DFT results

Calculations on Ge$_{3}$Hf$_{3}$N$_{8}$ (Pm) with DFT (PBEsol) (remark: doubtful) yield a harmonic average of the effective mass of holes over crystal directions of 1.438 m0.

Calculations on ZrTi3TaN5 (I4mm) with AM05 yield a mean density of states in a window of roughly ±0.2 eV centred on E$_{F}$ of 0.401 states/eV per atom.

Calculations on LiSbSe$_{2}$ (I4$_{1}$/amd) ((100)-plane biaxial strain: +0.75%) with DFT (PBEsol) yield a total energy per atom referenced to zero strain of 0.888 meV atom⁻¹ and an average in-plane stress (tensile positive) of 0.876 GPa.

Calculations on MnPdNi$_{6}$ (P4/mmm) with DFT (LDA) yield a calculated bandgap energy of 0.00 eV.

Calculations on NbWAs2P2 (Cm) (+1.5% [001] uniaxial strain) with DFT (r2SCAN) yield a longest Nb–X distance (X = first-shell neighbor) of 3.302 Å and a ⟨ε$_{⊥}$⟩ of -0.485 %.

With Stillinger-Weber (force field), we obtain for a nanosheet of WMoTe$_{4}$ a lowest Γ-point phonon frequency excluding acoustic modes (imaginary reported as negative) of 87.83 cm^-1.

Calculations on a sheet of In2TeSe (-1.5% biaxial strain in its plane) with DFT (PBEsol) (remark: doubtful) yield an EA of 4.31 eV.

With DFT (PBE), we obtain for LuMnGe (Pnma) a max. atomic spin moment m$_{s}$ of 3.080 μB.

With LAK, we obtain for Ta3VC4 (P21/m) a calculated bandgap energy of 0.00 eV.

With DFT (LDA), we obtain for Pd2As (Cmc21) (+1.5% biaxial strain in the (001) plane, other dimensions held) a mean density of states in a window of roughly ±0.4 eV centred on E$_{F}$ of 0.397 states/eV per atom.

Calculations on TaMoSSe3 (P3m1) (+0.5% biaxial strain in the (0001) plane) with DFT (PBE) yield a calculated bandgap energy of 0.00 eV.

Calculations on Ti$_{3}$MoSi$_{2}$C$_{6}$ (C2) ((001)-plane biaxial strain: +2%) with DFT (PBEsol) yield an atomic volume of 12.1 A^3/atom.

Calculations on MgMnF4 (Cmmm) (+1% uniaxial strain along [010]) with hybrid DFT (HSE06) yield a calculated bandgap energy of 5.14 eV.

Calculations on InGa$_{2}$AlO$_{6}$ (R3) (R3 chemical order, 46% hetero-pairs) with PBE0@PBE yield a calculated bandgap energy of 5.09 eV.

With PBEsol0, we obtain for Sc$_{2}$GaN$_{3}$ (P-3m1) ((0001)-plane biaxial strain: -1.2%) a calculated bandgap energy of 2.54 eV.

With r²SCAN+D4, we obtain for ZB InAs ((110)-plane biaxial strain: +3%) a lowest Γ-point phonon frequency excluding acoustic modes (imaginary reported as negative) of 197.0 cm^-1.

Calculations on Al$_{3}$As$_{2}$Sb (Imm2) ([100] axis strained by +2.4%, remaining dimensions unchanged) with DFT (LDA) yield a total energy per atom referenced to zero strain of 5.290 meV atom⁻¹ and a uniaxial normal stress (compression negative) of 2.859 GPa.

Calculations on t-Te (ε_[11-20] = +0.8%, uniaxial) with PET-OMAD-S+D3(BJ) (machine-learned potential) (remark: doubtful) yield a total energy per atom referenced to zero strain of -0.097 meV atom⁻¹ and a uniaxial normal stress (compression negative) of -0.061 GPa.

With Stillinger-Weber (force field), we obtain for ZnHg$_{4}$S$_{5}$ (I-4m2) a c$_{44}$ of 21.62 GPa, a Poisson's ratio from the Hill-averaged bulk and shear moduli of 0.362, a speed of sound (longitudinal, polycrystalline) of 3.767 km/s, a transverse elastic wave velocity in the polycrystal of 1.750 km/s and a Debye temperature (elastic) of 203.5 K.

With DFT (LDA), we obtain for SrNiSnH (P4/nmm) (+2.4% equibiaxial strain in (100), other strain components zero) a mean density of states in a window of roughly ±0.2 eV centred on E$_{F}$ of 0.352 states/eV per atom, a total energy per atom referenced to zero strain of 7.130 meV atom⁻¹ and an average in-plane stress (tensile positive) of 2.619 GPa.

With r²SCAN+D3(BJ), we obtain for Bi5SbSe2Te7 (P3m1) (+1% biaxial strain in the (0001) plane) a total energy per atom referenced to zero strain of 1.485 meV atom⁻¹ and an average in-plane stress (tensile positive) of 0.711 GPa.

Calculations on Cs2Mn3PbF12 (R-3m) with DFT (r2SCAN) yield a max. atomic spin moment m$_{s}$ of 4.090 μB.

With PW91, we obtain for CuPt-type InAlP$_{2}$ a harmonic average of the effective mass of holes over crystal directions of 0.271 m0.

Calculations on FePt3B4 (Cm) (on the lattice of FeNi3B4) with DFT (PBEsol) yield a calculated bandgap energy of 0.00 eV.